First-principles data

| Formula | Symmetry | Case | Functional | Plasma energy of the free electrons [eV] |
|---|---|---|---|---|
| CdHgLiMg | No. 216 | - | r2SCAN, from the optical spectrum | 7.23 |
| HfO35Ta15 | No. 38 | wavelength: 633, thickness: 10 | r2SCAN, from the optical spectrum | 3.67 |